First-principles data

When AcClO4Ru in #12 is calculated with r2SCAN shifted to the HSE06 gap, the calculated onset above band gap is 0.17 eV, the onset of direct absorption at 10 per μm is 2.75 eV, the direct absorption at 589 nm is 0.00 per μm and the efficiency of an ideal solar cell 0.5 μm thick by direct absorption is 9.6 %.
We ran r2SCAN+U shifted to the HSE06 gap on LiTiO2 in P-1 and found that its calculated onset above band gap is 0.35 eV, its onset of direct absorption at 10 per μm is 2.40 eV, its direct absorption at 589 nm is 5.8 per μm and its efficiency of an ideal solar cell 0.5 μm thick by direct absorption is 21.4 %.
We ran r2SCAN+rVV10 shifted to the HSE06 gap on K4US5 in I4 and found that its calculated onset above band gap is 0.24 eV, its onset of direct absorption at 10 per μm is 2.65 eV, its direct absorption at 589 nm is 0.00 per μm and its efficiency of an ideal solar cell 0.5 μm thick by direct absorption is 11.3 %.
When wurtzite-stannite copper cadmium germanium selenide is calculated with r2SCAN shifted to the HSE06 gap, the calculated onset above band gap is 0.06 eV, the onset of direct absorption at 10 per μm is 2.06 eV, the direct absorption at 589 nm is 12 per μm and the efficiency of an ideal solar cell 0.5 μm thick by direct absorption is 29.1 %.
When ZnVO3 in Pnma is calculated with r2SCAN+U shifted to the HSE06 gap, the calculated onset above band gap is 0.29 eV, the onset of direct absorption at 10 per μm is 2.93 eV, the direct absorption at 589 nm is 0.00 per μm and the efficiency of an ideal solar cell 0.5 μm thick by direct absorption is 14.1 %.
We ran r2SCAN+rVV10 shifted to the HSE06 gap on thallium radium sulfide (Tl2RaS2) in #166 and found that its calculated onset above band gap is 0.37 eV, its onset of direct absorption at 10 per μm is 3.18 eV, its direct absorption at 589 nm is 0.00 per μm and its efficiency of an ideal solar cell 0.5 μm thick by direct absorption is 11.1 %.
When CrCu2S4Si in #121 is calculated with r2SCAN shifted to the HSE06 gap, the calculated onset above band gap is 0.20 eV, the onset of direct absorption at 10 per μm is 1.88 eV, the direct absorption at 589 nm is 7.3 per μm and the efficiency of an ideal solar cell 0.5 μm thick by direct absorption is 24.9 %.
When Ca6Mn7O24Sr2Ti in #1 is calculated with r2SCAN+U shifted to the HSE06 gap, the calculated onset above band gap is 0.27 eV, the onset of direct absorption at 10 per μm is 2.48 eV, the direct absorption at 589 nm is 1.2 per μm and the efficiency of an ideal solar cell 0.5 μm thick by direct absorption is 18.3 %.
We ran r2SCAN+rVV10 shifted to the HSE06 gap on BaFSe2Y in #123 and found that its calculated onset above band gap is 0.41 eV, its onset of direct absorption at 10 per μm is 3.45 eV, its direct absorption at 589 nm is 0.00 per μm and its efficiency of an ideal solar cell 0.5 μm thick by direct absorption is 6.2 %.
We ran r2SCAN+U+rVV10 shifted to the HSE06 gap on tungsten(IV) chloride in #2 and found that its calculated onset above band gap is 1.26 eV, its onset of direct absorption at 10 per μm is 2.67 eV, its direct absorption at 589 nm is 0.00 per μm and its efficiency of an ideal solar cell 0.5 μm thick by direct absorption is 11.2 %.
When sodium silver fluoride (NaAg4F5) in #87 is calculated with r2SCAN shifted to the HSE06 gap, the calculated onset above band gap is 0.16 eV, the onset of direct absorption at 10 per μm is 3.15 eV, the direct absorption at 589 nm is 2.2 per μm and the efficiency of an ideal solar cell 0.5 μm thick by direct absorption is 20.5 %.
When LiPSe4Tl2 in #82 is calculated with r2SCAN+rVV10 shifted to the HSE06 gap, the calculated onset above band gap is 0.31 eV, the onset of direct absorption at 10 per μm is 2.80 eV, the direct absorption at 589 nm is 0.00 per μm and the efficiency of an ideal solar cell 0.5 μm thick by direct absorption is 12.2 %.